DFT results

[PBEsol] Ca4AsSe2Cl (I4/mmm): bulk modulus = 46 GPa
[HSE06] CsCl-type TiCo, biaxially strained by +1% in the (110) plane (remark: doubtful): total magnetic moment per atom = 0.5 μ_B/atom
[HSE06+D3(BJ)] HfZrSnSe6 (P312), biaxially strained by -1.5% in the (0001) plane: atomic volume = 24 Å³/atom
[r²SCAN] Na3In3SeS5 (P31m), 1.5 GPa: min. optical phonon freq. at Γ (imag. as negative) = 86.21 1/cm
[r²SCAN] ordered Hg0.4Mg0.6S0.8Se0.2 (R3m) (remark: without LO-TO splitting): ω_max(Γ) = 370 1/cm
[PBEsol] Mo2ZrCN2 (P3m1): bulk modulus = 308 GPa
[PBEsol] Sr2PbGe3Sb3As (Cm): VRH shear modulus G = 25.25 GPa, Hill-averaged Young's modulus = 62.96 GPa, maximum zone-centre phonon frequency ω_max of the modelled cell = 181.4 1/cm, mixing enthalpy with respect to Cm Sr2Ge4Sb3As and Cm Sr2Pb4Sb3As = 28.35 meV per atom, Poisson's ratio (Hill) = 0.247, longitudinal wave velocity of the polycrystalline aggregate = 3.496 km s⁻¹
[rev-vdW-DF2] LaRhF6 (R-3) (remark: doubtful: it relaxed to a cell whose proportions differ from the given one's by over 8%): atomic volume = 15 Å³/atom